Calculated properties

According to PBEsol, Al2Ni2PtCo (P4mm) has a net spin moment of 0.24 μB/atom.